According to BEEF-vdW, on RPBE's structures, the (0001) trigonal Ga2Cu3Ni6Si surface (#164) (slab: large) has a CH3 adsorption energy (BEEF-vdW) of 0.82 eV.